First-principles data

ordered Hf$_{0.25}$Zr$_{0.75}$O$_{2}$ (P$\bar{4}$m2), +2.4% uniaxial strain parallel to [110]
functional: AM05
E$_{strain}$: 8.002 meV/atom
tension-positive uniaxial stress: 10.01 GPa

WNb6 (Fmmm), +2.4% uniaxial strain along [100], other dimensions held
functional: GFN1-xTB (tight binding)
E$_{strain}$: 6.038 meV/atom
tension-positive uniaxial stress: 3.572 GPa

PtCuSn$_{2}$ (P$\bar{3}$m1), biaxial ε$_{∥}$ = -1%, (0001) plane
functional: PET-OMat-S (machine-learned potential)
E$_{strain}$: 1.736 meV/atom
average in-plane stress (tensile positive): -1.389 GPa

BaCl2 (P-62m), -0.5% uniaxial strain along [11-20]
functional: SevenNet-l3i5+D3(BJ) (machine-learned potential)
E$_{strain}$: 0.077 meV/atom
tension-positive uniaxial stress: -0.173 GPa

In$_{2}$Ga$_{2}$As$_{3}$P (P3m1), (10$\bar{1}$0) in-plane biaxial strain of +3%, no out-of-plane cell relaxation
functional: PET-OMAD-S (machine-learned potential)
E$_{strain}$: 18.94 meV/atom
average in-plane stress (tensile positive): 3.800 GPa

willemite-II silicon nitride (I$\bar{4}$3d), -1.5% uniaxial strain parallel to [111]
functional: PBEsol
E$_{strain}$: 3.582 meV/atom
tension-positive uniaxial stress: -7.751 GPa

laitakarite (Bi$_{4}$Se$_{3}$), biaxial ε$_{∥}$ = +3%, (11$\bar{2}$0) plane
functional: PBE+D3(BJ)
E$_{strain}$: 10.55 meV/atom
average in-plane stress (tensile positive): 1.857 GPa

TaSiC$_{2}$ (P6$_{3}$mc), shear strain of +5.4% between the [1$\bar{1}$00] and [11$\bar{2}$0] directions
functional: MACE-MPA-0 (machine-learned potential)
E$_{strain}$: 8.532 meV/atom
τ: 4.046 GPa

InB$_{2}$N$_{3}$ (Cm), shear strain of +1.5% between the [100] and [010] directions
functional: PET-OMAD-S (machine-learned potential)
E$_{strain}$: 1.156 meV/atom
τ: 2.280 GPa

Nb$_{3}$ZrO$_{8}$ (Cmmm), biaxial ε$_{∥}$ = +1.2%, (010) plane
functional: SevenNet-l3i5 (machine-learned potential)
E$_{strain}$: 4.483 meV/atom
average in-plane stress (tensile positive): 5.573 GPa

ordered In$_{0.75}$Al$_{0.25}$Sb (Pmm2), biaxial ε$_{∥}$ = -0.75%, (100) plane
functional: SevenNet-0 (machine-learned potential)
E$_{strain}$: 0.705 meV/atom
average in-plane stress (tensile positive): -0.427 GPa

BiSbS$_{3}$ (R3m), -1.5% uniaxial strain parallel to [1$\bar{1}$00]
functional: MACE-MPA-0+D3(BJ) (machine-learned potential)
E$_{strain}$: 0.849 meV/atom
tension-positive uniaxial stress: -0.725 GPa

ordered Sn$_{0.5}$Si$_{0.5}$O$_{2}$ (Cmmm), biaxial ε$_{∥}$ = +1.2%, (010) plane
functional: MACE-MPA-0 (machine-learned potential)
E$_{strain}$: 5.966 meV/atom
average in-plane stress (tensile positive): 7.667 GPa

InGaN2 (P-4m2), -3% biaxial strain in the (001) plane
functional: r2SCAN
E$_{strain}$: 16.21 meV/atom
average in-plane stress (tensile positive): -6.782 GPa

SnGe (P3m1), +2% biaxial strain in the (0001) plane, other dimensions held
functional: PBEsol
E$_{strain}$: 7.909 meV/atom
average in-plane stress (tensile positive): 2.239 GPa

Tl$_{5}$RbCl$_{5}$Br (Pmmm), (001) in-plane biaxial strain of -2.4%, no out-of-plane cell relaxation
functional: PET-OMat-S (machine-learned potential)
E$_{strain}$: 5.287 meV/atom
average in-plane stress (tensile positive): -1.053 GPa

SnPtSe$_{4}$ (P2/c), -1.6% uniaxial strain parallel to [010]
functional: rev-vdW-DF2
E$_{strain}$: 1.841 meV/atom
tension-positive uniaxial stress: -1.579 GPa

Ba$_{4}$CaZr$_{5}$O$_{15}$ (Cmmm), [001] axis strained by +2%, remaining dimensions unchanged
functional: PET-OMat-S (machine-learned potential)
E$_{strain}$: 5.000 meV/atom
tension-positive uniaxial stress: 5.162 GPa

Co$_{5}$Cu$_{3}$ (Fmm2), (010) in-plane biaxial strain of -1.5%, no out-of-plane cell relaxation
functional: MEAM (force field)
E$_{strain}$: 7.741 meV/atom
average in-plane stress (tensile positive): -7.489 GPa

ordered AlP$_{0.5}$As$_{0.5}$ (P3m1), biaxial ε$_{∥}$ = +2%, (0001) plane
functional: LDA
E$_{strain}$: 9.164 meV/atom
average in-plane stress (tensile positive): 3.382 GPa

LaBiAl$_{2}$O$_{6}$ (R32), shear strain of +1.12% between the [1$\bar{1}$00] and [0001] directions
functional: MACE-MPA-0+D3(BJ) (machine-learned potential)
remark: doubtful: the cells may differ in a second way, such as a distortion that only some of them made, so their differences needn't come from the stated change
E$_{strain}$: -1.530 meV/atom
τ: 0.383 GPa

Ca$_{3}$Zn$_{6}$As$_{3}$BiP$_{2}$ (P31m), [11$\bar{2}$0] axis strained by +1.6%, remaining dimensions unchanged
functional: PBE
E$_{strain}$: 1.789 meV/atom
tension-positive uniaxial stress: 1.780 GPa

silica (SiO$_{2}$) (I4$_{1}$/amd), [100] axis strained by -2.4%, remaining dimensions unchanged
functional: PBE
E$_{strain}$: 8.217 meV/atom
tension-positive uniaxial stress: -12.23 GPa

Sn5S3Se7 (Cm), +3.6% shear strain between [010] and [100]
functional: PET-OMAD-S+D3(BJ) (machine-learned potential)
E$_{strain}$: 3.359 meV/atom
τ: 1.297 GPa

ordered Sc$_{0.5}$In$_{0.5}$N (R$\bar{3}$m), biaxial ε$_{∥}$ = -0.5%, (0001) plane
functional: PBE
E$_{strain}$: 0.883 meV/atom
average in-plane stress (tensile positive): -2.103 GPa

InGaAsSb (Pmm2), biaxial ε$_{∥}$ = -2.4%, (001) plane
functional: PET-MAD-S 1.6 (machine-learned potential)
E$_{strain}$: 8.143 meV/atom
average in-plane stress (tensile positive): -1.936 GPa

antiperovskite Sr$_{3}$SnO, [110] axis strained by -3%, remaining dimensions unchanged
functional: PET-MAD-S 1.6 (machine-learned potential)
E$_{strain}$: 8.140 meV/atom
tension-positive uniaxial stress: -3.260 GPa

M'-yttrium tantalate (P2/c), biaxial ε$_{∥}$ = -1.2%, (010) plane
functional: PET-OMAD-S (machine-learned potential)
E$_{strain}$: 3.753 meV/atom
average in-plane stress (tensile positive): -4.225 GPa

Li$_{2}$AuSb (F$\bar{4}$3m), [111] axis strained by +2.4%, remaining dimensions unchanged
functional: MACE-MPA-0 (machine-learned potential)
E$_{strain}$: 3.197 meV/atom
tension-positive uniaxial stress: 2.254 GPa

rutile SnO2 (P42/mnm), -2.4% biaxial strain in the (110) plane
functional: PBE
E$_{strain}$: 23.63 meV/atom
average in-plane stress (tensile positive): -12.81 GPa

CuPt2FeO4 (C2/m), +3% biaxial strain in the (010) plane
functional: PBE
remark: doubtful
E$_{strain}$: 23.41 meV/atom

Pb$_{4}$S$_{2}$SeTe (P2/m), (001) in-plane biaxial strain of -1.5%, no out-of-plane cell relaxation
functional: PET-MAD-S 1.6 (machine-learned potential)
E$_{strain}$: 4.580 meV/atom
average in-plane stress (tensile positive): -1.702 GPa